Simulation summary

Within LAK with a full core hole on r2SCAN geometries, an O atom (neighbours In at 2.16 Å (which has 6 O), In at 2.16 Å (6 O), In at 2.18 Å (6 O)) in amorphous indium zinc oxide with an atomic In:Zn ratio of 5:1 (non-defective cell, melt-quench realization 5, spectrum broadened by 1 eV, photon energies calibrated using the experimental ZnO peak) (remark: not checked against measurements; a learned potential made the glass) is found to have a X-ray absorption cross-section σ at O K-edge peak 1 of 2 of 0.92 Mb and an oxygen K-edge photoabsorption cross section at peak 2 of 2 of 0.71 Mb.
Within r2SCAN with half a core hole, the mean spectrum of 56 random O atoms in amorphous indium gallium zinc oxide with an atomic ratio of In:Ga:Zn = 2:1:3 (no defects, spectrum broadened by 1 eV and calibrated in energy to the experimental ZnO peak) (remark: not checked against measurements; a learned potential made the glass) is found to have a X-ray absorption cross-section σ at O K-edge peak 1 of 2 of 0.95 Mb and an oxygen K-edge photoabsorption cross section at peak 2 of 2 of 0.96 Mb.
An O atom (neighbours Ga at 1.94 Å (which has 5 O), Ga at 1.95 Å (5 O), Ga at 2.15 Å (5 O), In at 2.18 Å (5 O); 2.49 Å from the defect) at an O vacancy (charge 0; the missing O was bonded to 1 In and 2 Ga; nearest metals Ga at 1.5 Å, Ga at 1.5 Å, In at 2.3 Å, Ga at 2.7 Å and Ga at 3.5 Å) in amorphous indium gallium zinc oxide with an atomic ratio of In:Ga:Zn = 2:3:1 (spectral broadening 1 eV, measured ZnO peak used as the energy calibration standard) was studied in r2SCAN with half a core hole (remark: not checked against measurements; a learned potential made the glass), where its X-ray absorption cross-section σ at O K-edge peak 1 of 2 equals 1.37 Mb and its oxygen K-edge photoabsorption cross section at peak 2 of 2 equals 1.11 Mb.
Within LAK with a full core hole on r2SCAN geometries, an O atom (neighbours Ga at 1.86 Å (which has 4 O), In at 2.09 Å (5 O), In at 2.13 Å (5 O)) in amorphous indium gallium zinc oxide with an atomic ratio of In:Ga:Zn = 3:1:2 (non-defective cell, melt-quench realization 5, spectrum broadened by 1 eV, photon energies calibrated using the experimental ZnO peak) (remark: not checked against measurements; a learned potential made the glass) is found to have a X-ray absorption cross-section σ at O K-edge peak 1 of 3 of 1.08 Mb, an oxygen K-edge photoabsorption cross section at peak 2 of 3 of 0.73 Mb and an O K-edge NEXAFS cross section at the 3rd of 3 maxima of 0.53 Mb.
An O atom (neighbours Zn at 1.96 Å (which has 4 O), Zn at 2.09 Å (4 O), Zn at 2.10 Å (4 O), In at 2.21 Å (5 O); 3.03 Å from the defect) at an O vacancy (charge +2; the missing O was bonded to 4 Zn; nearest metals Zn at 2.0 Å, Zn at 2.4 Å, Zn at 2.8 Å, Zn at 2.8 Å and Zn at 3.1 Å) in amorphous In-Zn oxide (In:Zn = 1:2) (1 eV broadening, energy scale calibrated to ZnO's measured peak) was studied in LAK with a full core hole on r2SCAN geometries (remark: not checked against measurements; a learned potential made the glass; includes a lasting rearrangement of the glass), where its X-ray absorption cross-section σ at O K-edge peak 1 of 4 equals 1.09 Mb, its oxygen K-edge photoabsorption cross section at peak 2 of 4 equals 0.75 Mb, its O K-edge NEXAFS cross section at the 3rd of 4 maxima equals 0.42 Mb and its O K-edge absorption cross section at the 4th of 4 peaks equals 0.43 Mb.
An O atom (neighbours Zn at 1.92 Å (which has 4 O), Zn at 2.00 Å (4 O), In at 2.05 Å (6 O)) in amorphous indium gallium zinc oxide with an atomic ratio of In:Ga:Zn = 2:1:2 (non-defective cell, melt-quench realization 7, spectrum broadened by 1 eV, photon energies calibrated using the experimental ZnO peak) was studied in r2SCAN with half a core hole (remark: not checked against measurements; a learned potential made the glass), where its X-ray absorption cross-section σ at O K-edge peak 1 of 4 equals 0.77 Mb, its oxygen K-edge photoabsorption cross section at peak 2 of 4 equals 0.81 Mb, its O K-edge NEXAFS cross section at the 3rd of 4 maxima equals 0.85 Mb and its O K-edge absorption cross section at the 4th of 4 peaks equals 0.60 Mb.
Within r2SCAN with half a core hole, an O atom (neighbours Ga at 1.81 Å (which has 4 O), Ga at 1.85 Å (4 O), Zn at 1.96 Å (4 O)) in amorphous In-Ga-Zn oxide (In:Ga:Zn = 3:2:1) (defect-free, quenched sample 7, 1 eV broadening, energy scale calibrated to ZnO's measured peak) (remark: not checked against measurements; a learned potential made the glass) is found to have an absorption cross-section at the only O K-edge peak of 1.27 Mb.
Within LAK with a full core hole on r2SCAN geometries, an O atom (neighbours Ga at 1.88 Å (which has 4 O), Zn at 1.95 Å (4 O), In at 2.13 Å (6 O), Zn at 2.16 Å (4 O)) in amorphous InGaZnO4 of low density (5.24 g/cm³) (defect-free, quenched sample 7, 1 eV broadening, energy scale calibrated to ZnO's measured peak) (remark: not checked against measurements; a learned potential made the glass) is found to have a X-ray absorption cross-section σ at O K-edge peak 1 of 2 of 1.00 Mb and an oxygen K-edge photoabsorption cross section at peak 2 of 2 of 0.33 Mb.
An O atom (neighbours Ga at 1.86 Å (which has 4 O), Ga at 1.90 Å (4 O), Zn at 1.93 Å (4 O)) in amorphous Ga-Zn oxide (Ga:Zn = 1:1) (defect-free, quenched sample 7, 1 eV broadening, energy scale calibrated to ZnO's measured peak) was studied in r2SCAN with half a core hole (remark: not checked against measurements; a learned potential made the glass), where its X-ray absorption cross-section σ at O K-edge peak 1 of 2 equals 1.47 Mb and its oxygen K-edge photoabsorption cross section at peak 2 of 2 equals 1.34 Mb.
Within r2SCAN with a full core hole, an O atom (neighbours Zn at 2.03 Å (which has 4 O), In at 2.18 Å (4 O), In at 2.42 Å (5 O), In at 2.42 Å (6 O); 2.07 Å from the defect) at an O vacancy (charge +2; the missing O was bonded to 1 In and 2 Zn; nearest metals Zn at 2.0 Å, Zn at 2.1 Å, In at 2.2 Å, Zn at 3.4 Å and Zn at 3.6 Å) in amorphous indium zinc oxide with an atomic In:Zn ratio of 1:1 (spectral broadening 1 eV, measured ZnO peak used as the energy calibration standard) (remark: not checked against measurements; a learned potential made the glass) is found to have a X-ray absorption cross-section σ at O K-edge peak 1 of 2 of 0.87 Mb and an oxygen K-edge photoabsorption cross section at peak 2 of 2 of 0.66 Mb.
An O atom (neighbours Ga at 1.84 Å (which has 4 O), Zn at 2.01 Å (4 O), In at 2.05 Å (5 O)) in amorphous indium gallium zinc oxide with an atomic ratio of In:Ga:Zn = 1:3:2 (non-defective cell, melt-quench realization 5, spectrum broadened by 1 eV, photon energies calibrated using the experimental ZnO peak) was studied in r2SCAN with a full core hole (remark: not checked against measurements; a learned potential made the glass), where its X-ray absorption cross-section σ at O K-edge peak 1 of 2 equals 1.14 Mb and its oxygen K-edge photoabsorption cross section at peak 2 of 2 equals 0.38 Mb.
Within r2SCAN with a full core hole, an O atom (neighbours Ga at 1.90 Å (which has 5 O), Zn at 1.90 Å (4 O), Zn at 1.95 Å (4 O)) in amorphous gallium zinc oxide with an atomic Ga:Zn ratio of 2:1 (non-defective cell, melt-quench realization 2, spectrum broadened by 1 eV, photon energies calibrated using the experimental ZnO peak) (remark: not checked against measurements; a learned potential made the glass) is found to have a X-ray absorption cross-section σ at O K-edge peak 1 of 3 of 1.08 Mb, an oxygen K-edge photoabsorption cross section at peak 2 of 3 of 0.78 Mb and an O K-edge NEXAFS cross section at the 3rd of 3 maxima of 0.38 Mb.
An O atom (neighbours Zn at 1.88 Å (which has 4 O), In at 2.09 Å (5 O), In at 2.13 Å (6 O); 3.49 Å from the defect) at an O vacancy (charge +2; the missing O was bonded to 3 In; nearest metals In at 2.1 Å, In at 2.5 Å, In at 2.8 Å, Zn at 3.0 Å and Zn at 3.3 Å) in amorphous In-Zn oxide (In:Zn = 2:1) (1 eV broadening, energy scale calibrated to ZnO's measured peak) was studied in r2SCAN with a full core hole (remark: not checked against measurements; a learned potential made the glass; includes a lasting rearrangement of the glass), where its X-ray absorption cross-section σ at O K-edge peak 1 of 4 equals 0.85 Mb, its oxygen K-edge photoabsorption cross section at peak 2 of 4 equals 0.79 Mb, its O K-edge NEXAFS cross section at the 3rd of 4 maxima equals 0.46 Mb and its O K-edge absorption cross section at the 4th of 4 peaks equals 0.48 Mb.
An O atom (neighbours Ga at 1.86 Å (which has 4 O), Ga at 1.87 Å (4 O), Zn at 2.32 Å (5 O), In at 2.42 Å (4 O); 3.23 Å from the defect) at an O vacancy (charge 0; the missing O was bonded to 1 In and 1 Ga; nearest metals Ga at 1.6 Å, In at 1.7 Å, Ga at 2.8 Å, Zn at 3.0 Å and Ga at 3.7 Å) in amorphous indium gallium zinc oxide with an atomic ratio of In:Ga:Zn = 1:4:1 (spectral broadening 1 eV, measured ZnO peak used as the energy calibration standard) was studied in r2SCAN with a full core hole (remark: not checked against measurements; a learned potential made the glass), where its X-ray absorption cross-section σ at O K-edge peak 1 of 2 equals 1.28 Mb and its oxygen K-edge photoabsorption cross section at peak 2 of 2 equals 1.05 Mb.
Within r2SCAN with half a core hole, an O atom (neighbours Ga at 1.88 Å (which has 4 O), Ga at 1.88 Å (5 O), In at 2.20 Å (5 O); 2.26 Å from the defect) at an O vacancy (charge +2; the missing O was bonded to 2 In and 2 Ga; nearest metals In at 2.0 Å, Ga at 2.3 Å, Ga at 2.4 Å, In at 2.5 Å and In at 3.5 Å) in amorphous In-Ga oxide (In:Ga = 1:2) (1 eV broadening, energy scale calibrated to ZnO's measured peak) (remark: not checked against measurements; a learned potential made the glass) is found to have a X-ray absorption cross-section σ at O K-edge peak 1 of 3 of 1.23 Mb, an oxygen K-edge photoabsorption cross section at peak 2 of 3 of 0.95 Mb and an O K-edge NEXAFS cross section at the 3rd of 3 maxima of 0.61 Mb.
Within r2SCAN with half a core hole, an O atom (neighbours In at 2.11 Å (which has 5 O), In at 2.12 Å (6 O), In at 2.29 Å (5 O), In at 2.57 Å (6 O); 2.57 Å from the defect) at an O vacancy (charge 0; the missing O was bonded to 3 In; nearest metals In at 1.6 Å, In at 1.9 Å, In at 2.3 Å, In at 3.3 Å and In at 3.5 Å) in amorphous indium gallium oxide with an atomic In:Ga ratio of 2:1 (spectral broadening 1 eV, measured ZnO peak used as the energy calibration standard) (remark: not checked against measurements; a learned potential made the glass) is found to have a X-ray absorption cross-section σ at O K-edge peak 1 of 4 of 1.02 Mb, an oxygen K-edge photoabsorption cross section at peak 2 of 4 of 0.96 Mb, an O K-edge NEXAFS cross section at the 3rd of 4 maxima of 0.75 Mb and an O K-edge absorption cross section at the 4th of 4 peaks of 0.35 Mb.